First-principles data

Crystal & Symmetry & System & Functional & Remark & Calculated smallest direct gap [eV] & experiment \\
\hline
CdCN$_2$ & R$\bar{3}$m, No. 166 & - & PBEsol & - & 2.389 & - \\
ordered Mg$_{0.2}$Cd$_{0.2}$Zn$_{0.6}$Te (100) surface & Imm2, No. 44 & 8.8 Å film & HSE06 & - & 2.572 & - \\
LaBiO$_3$ (010) surface & P2$_1$/c, No. 14 & 12.7 Å film & HISS+SOC & doubtful: the cells may differ in a second way, such as a distortion that only some of them made, so their differences needn't come from the stated change & 3.593 & - \\
ordered Mg$_{0.25}$Hg$_{0.5}$Zn$_{0.25}$Te (11$\bar{2}$0) surface & R3m, No. 160 & 4.5 Å film & HSE06 & - & 2.547 & - \\
Ca$_6$S$_5$ (010) surface & C2/m, No. 12 & 6.0 Å film & HISS & - & 1.759 & - \\
PtGeS & Pca21 & (100) surface, 11.7 Å film & HSE06 & - & 0.760 & - \\
YH$_2$Cl (11$\bar{2}$0) surface & P6/mmm, No. 191 & 11.4 Å film & r2SCAN & - & 1.716 & - \\
CdI2-type CaI2 & P-3m1 & sheet, 4 layers & HSE06+D3 & - & 5.337 & - \\
CsAlSe$_2$ (001) surface & C2/c, No. 15 & 11.1 Å film & PBEsol & - & 2.489 & - \\
ordered MgBr$_{0.5}$I$_{1.5}$ & Pm, No. 6 & 2D form, 3 layers & rVV10 & - & 3.303 & - \\
ordered Ga$_{0.4}$Al$_{0.6}$As$_{0.2}$Sb$_{0.8}$ (010) surface & Cm, No. 8 & 6.4 Å film & sX-LDA & - & 0.669 & - \\
BaSiSe$_3$ (001) surface & C2/m, No. 12 & 21.3 Å film & HSEsol & - & 3.110 & - \\
ordered Mg$_{0.4}$Zn$_{0.6}$S$_{0.8}$Se$_{0.2}$ & Cm, No. 8 & - & r2SCAN & - & 2.752 & - \\
InGaSe$_3$ & C2/m, No. 12 & 2D form, 1 layer & HSE06+D3(BJ) & - & 2.246 & - \\
NaAlSe2 & I4/mcm & (100) surface, 15.1 Å film & r²SCAN+D3(BJ)-ATM & - & 3.080 & - \\
CsCl-type CsH & - & - & r²SCAN+D3(BJ) & - & 3.156 & CsH (Fm-3m): band gap = 4.4 eV (at zero pressure) \\